With r2SCAN, we obtain for Sr3RhTi2O9 (space group P-3m1) a formation energy of -2.93 eV/atom.